formula, space group, case, theory, remark, result
α-quartz SiO2, "P3221, no. 154", "Ge–C complex (Ge(Si)–C(O)), charge 0, spin 1, about C1 symmetry, nucleus: O with 2 Si at 1.61 to 1.62 Å, 2.78 Å from the atom with the most spin", r²SCAN on HSE06 geometries, in a test radical the isotropic part was over 25% off the all-electron value, isotropic ¹⁷O HFCC -2.39 MHz; ¹⁷O anisotropic hfi parameter (A∥ − a)/2 -2.61 MHz
H interstitial near the SiO2/Si(001) interface (model 2), -, "7.3 Å from interface 1 into the Si, q = +1: bonded to 2 Si, q = -1: bonded to 1 Si", HSE06, one site in one model; its depth differs with its charge; this method missed its lab check, "defect level (+1/-1) above EV of silicon 0.80 eV; separation of the Si conduction-band bottom from the +1/-1 charge-state transition level, E_CBM − ε 0.33 eV; E(+1/-1) − EV, with EV of amorphous SiO2 4.55 eV; trap level (+1/-1) below EC of a-SiO2 2.93 eV"
"a single Rh adatom at a B step (with a triangular microfacet), with Sn in every second site of its edge, of Rh(111)", -, -, transition-state theory on PBEsol, "the same calculation in r2SCAN+rVV10 missed its lab check on barriers; the adatom is metastable, as it's lower once it enters or rearranges the surface; the added element's arrangement is assumed; the prefactor is assumed, and may be tenfold off; only a scale, as the barrier is under 3 kT", Γex per path for step descent at 400 °C 2.1e+11 s⁻¹
monoclinic HfO2, P21/c, "Ni on Hf's site, charge +1, spin 1/2, about C1 symmetry, nucleus: Hf with 7 O at 2.03 to 2.40 Å, 2.4 Å from the atom with the most spin", HSE06, "a lower, rearranged state exists; the ground state is unsure", spin density integrated over the atom's Voronoi cell -0.008 electrons; l = 1 component of the spin population in the atom's PAW sphere -0.001 electrons; d-orbital spin population in the atom's PAW sphere -0.007 electrons
surface reaction MoOI2_ads → MoI2_ads + O_ads on single-crystal Mo(110), -, -, harmonic transition-state theory on RPBE//rev-vdW-DF2, the saddle has no imaginary mode on a rigid slab, decadic logarithm of the forward rate coefficient in s⁻¹ at 200 °C 11.5; decadic logarithm of the forward rate coefficient in s⁻¹ at 300 °C 11.7; decadic logarithm of the forward rate coefficient in s⁻¹ at 400 °C 11.8
"dissociation of adsorbed MoF5 into adsorbed MoF4 and F on H-covered, Si-terminated tetragonal MoSi2(112) (7.3 H nm⁻²)", -, supercell area of 1.24 nm², r²SCAN+rVV10//rev-vdW-DF2, "the same calculation in rev-vdW-DF2 missed its lab check on clean surfaces' barriers; the layer rearranges into a higher form than its reference, and a lower one may exist; no saddle, as the path falls straight to the products; further bonds break past the saddle", "highest energy on the proposed pathway, relative to the vapour-phase reactant -2.57 eV"
amorphous Al2O3 with 7.2 OH/nm², -, "reaction [C5H7O2]* + Mo(C6H6)2 → [C5H7O2]Mo(C6H6)* + C6H6 at a full inhibitor layer of acetylacetone (enol) (bound by Hacac + OH* → C5H7O2* + H2O; 3.6 per nm²), 1.11 nm² slab cell, gas phase at 10 Pa", transition-state theory on r²SCAN+rVV10, "not checked against measurements; a structure isn't fully relaxed; from a constrained structure, not a true saddle; one patch of a glass that a learned potential made; the slab has a lower form; the top may be a constrained point on the way into the layer; the true top may be higher; with estimated vibrations", "log10 of the site-normalised net rate (s⁻¹) at 150 °C, parallel reactions not considered -15.2; log10 of the site-normalised net rate (s⁻¹) at 250 °C, parallel reactions not considered -12.1; log10 of the site-normalised net rate (s⁻¹) at 350 °C, parallel reactions not considered -10.0"
cubic diamond (C), -, "substitutional Au dopant, 1 × 10^20 defects per cm^3, each with charge -1 and 2 unpaired electrons, no phonon scattering by free carriers", PBEsol (partly with r²SCAN force constants) + T-matrix and Boltzmann transport, "the same calculation in r2SCAN missed its lab check on dopants that give free carriers; leaves out scattering by the defect's spin or reorientation; rough, as its spin state depends on the k-points", LTC at 300 K with the defect modelled solely by its mass difference ΔM 491 W m⁻¹ K⁻¹; lattice thermal conductivity at 300 K with defect scattering from force-constant changes only 370 W m⁻¹ K⁻¹